WTiN (Pmn21) by PBE → density of states within about 0.2 eV of the Fermi level 0.494 states/eV per atom
orthorhombic molybdenum silicide (MoSi) (Cmmm), keeping the TiSi lattice by PBE+SOC → density of states within about 0.2 eV of the Fermi level 0.916 states/eV per atom
Sc2TaBiN4 (P-6m2) by LDA → density of states within about 0.2 eV of the Fermi level 0.256 states/eV per atom
monoclinic Ti2GeSi3 (C2) by PBE → density of states within about 0.2 eV of the Fermi level 0.368 states/eV per atom
rhombohedral vanadium niobium carbide (VNbC2) (R-3m) by PBE → density of states within about 0.2 eV of the Fermi level 0.458 states/eV per atom, mean Fermi velocity 4.688 10⁵ m/s
rhombohedral CoNi2Pd2 intermetallic (R3m) by PBEsol → density of states within about 0.2 eV of the Fermi level 1.328 states/eV per atom, spin polarisation near the Fermi level -71.65 %, largest spin moment on one atom 1.864 μB
tetragonal strontium calcium tantalum oxide (SrCaTa2O6) (I-42m), (110) biaxial strain, ε = +3% by PBEsol → density of states within about 0.2 eV of the Fermi level 0.272 states/eV per atom, mean in-plane stress, positive in tension 11.92 GPa
Pt2GaBi (Pmmn) by SCAN → density of states within about 0.2 eV of the Fermi level 0.377 states/eV per atom
osbornite (TiN) by r²SCAN → density of states within about 0.2 eV of the Fermi level 0.407 states/eV per atom, mean Fermi velocity 7.295 10⁵ m/s, shear modulus (Hill average) 199.2 GPa, Young's modulus (Hill average) 487.9 GPa, elastic constant C11 611.4 GPa, elastic constant C12 136.7 GPa [measured: shear modulus = 210 GPa (polycrystal, 298 K), Young's modulus = 440 GPa, C11 = 625 GPa (cubic), C12 = 165 GPa (cubic)]
RuCoAl2 (Fm-3m) by LDA (remark: doubtful) → density of states within about 0.2 eV of the Fermi level 0.538 states/eV per atom
rhombohedral AlGaNAs (R3m), (0001) biaxial strain, ε = +1.5% by rSCAN → density of states within about 0.2 eV of the Fermi level 0.110 states/eV per atom
hexagonal barium arsenide (BaAs2) (P6/mmm) by TPSS → density of states within about 0.2 eV of the Fermi level 0.480 states/eV per atom